formula, theory, C-C distance in the transition state (breaking bond) [Å], magnitude of the transition state's imaginary frequency (rigid slab) [cm-1], net Bader charge on the adsorbate in the transition state [e], zero-point correction to the forward barrier [eV]
the reaction CHC(CH)O* → CHCO* + CH* on Ru(10-15), rev-vdW-DF2, 1.95, 424, -1.18, -0.09